{"compound": "monoclinic HfO2", "system": "Mo at the Hf position (Mo_Hf), charge +1, spin 1/2, about C1 symmetry, nucleus: Hf with 7 O at 2.04 to 2.23 Å, 3.41 Å from the atom with the most spin", "method": "DD-PBE0 on HSE06 geometries", "net spin on the atom (in its Voronoi cell) [electrons]": 0.005}
{"compound": "WO3(001) (monoclinic phase, bare surface)", "system": "ligand transfer O* + SOCl2 → O-SOCl* + Cl*, which hands Cl to a top W atom (originally bonded to 5 O), cell area 1.08 nm²", "method": "rev-vdW-DF2//r²SCAN+rVV10", "remark": "not checked against measurements", "adsorption energy before reaction (negative if bound) [eV]": -0.67, "reaction energy (from the separated reactants to the product, at the best site found) [eV]": -0.68}